* amorphous Al67Sc33 oxide: r2SCAN+rVV10 (remark: a learned potential made the glass) Born effective charge averaged over Al atoms 2.82 e, Born effective charge averaged over O atoms -2.03 e, Born effective charge averaged over Sc atoms 3.53 e
* 60.4TiO2–18.3Al2O3–21.3ZrO2 glass (mol%): r2SCAN+rVV10 (remark: a learned potential made the glass) Born effective charge averaged over Al atoms 3.22 e, Born effective charge averaged over O atoms -2.41 e, Born effective charge averaged over Ti atoms 4.87 e, Born effective charge averaged over Zr atoms 5.32 e
* Ge32As28Se40 glass: r2SCAN+rVV10 (remark: a learned potential made the glass) Born effective charge averaged over As atoms -0.05 e, Born effective charge averaged over Ge atoms 2.10 e, Born effective charge averaged over Se atoms -1.66 e
* 70La2O3–30Ta2O5 glass (mol%): r2SCAN+rVV10 (remark: a learned potential made the glass) Born effective charge averaged over La atoms 4.20 e, Born effective charge averaged over O atoms -2.55 e, Born effective charge averaged over Ta atoms 5.52 e
* 57.1PbO–24.2Bi2O3–18.6WO3 glass (mol%): r2SCAN+rVV10 (remark: a learned potential made the glass) Born effective charge averaged over Bi atoms 3.88 e, Born effective charge averaged over O atoms -2.45 e, Born effective charge averaged over Pb atoms 2.93 e, Born effective charge averaged over W atoms 5.41 e
* 68.3ZrO2–19.8Al2O3–12HfO2 glass (mol%): r2SCAN+rVV10 (remark: a learned potential made the glass) Born effective charge averaged over Al atoms 3.03 e, Born effective charge averaged over Hf atoms 4.98 e, Born effective charge averaged over O atoms -2.35 e, Born effective charge averaged over Zr atoms 4.96 e
* 68GeO2-32TiO2 glass (mol%): r2SCAN+rVV10 (remark: a learned potential made the glass) Born effective charge averaged over Ge atoms 3.59 e, Born effective charge averaged over O atoms -1.91 e, Born effective charge averaged over Ti atoms 4.41 e
* Si0.62B0.27Ca0.11O1.298N0.305 glass: r2SCAN+rVV10 (remark: a learned potential made the glass) Born effective charge averaged over B atoms 2.07 e, Born effective charge averaged over Ca atoms 2.34 e, Born effective charge averaged over N atoms -1.96 e, Born effective charge averaged over O atoms -1.69 e, Born effective charge averaged over Si atoms 3.19 e
* amorphous Si54La40Ti6 oxide: r2SCAN+rVV10 (remark: a learned potential made the glass) Born effective charge averaged over La atoms 4.06 e, Born effective charge averaged over O atoms -2.01 e, Born effective charge averaged over Si atoms 3.26 e, Born effective charge averaged over Ti atoms 3.98 e
* Si0.6Al0.32Zr0.08O0.718N0.748 glass: r2SCAN+rVV10 (remark: a learned potential made the glass) Born effective charge averaged over Al atoms 2.81 e, Born effective charge averaged over N atoms -2.34 e, Born effective charge averaged over O atoms -2.01 e, Born effective charge averaged over Si atoms 3.21 e, Born effective charge averaged over Zr atoms 4.46 e
* amorphous In79Sn13Ga8 oxide: r2SCAN+rVV10 (remark: a learned potential made the glass) Born effective charge averaged over Ga atoms 2.98 e, Born effective charge averaged over In atoms 3.28 e, Born effective charge averaged over O atoms -2.14 e, Born effective charge averaged over Sn atoms 4.03 e
* amorphous Nb59Ti18Ba13Si10 oxide: r2SCAN+rVV10 (remark: a learned potential made the glass) Born effective charge averaged over Ba atoms 2.96 e, Born effective charge averaged over Nb atoms 5.89 e, Born effective charge averaged over O atoms -2.38 e, Born effective charge averaged over Si atoms 3.95 e, Born effective charge averaged over Ti atoms 4.94 e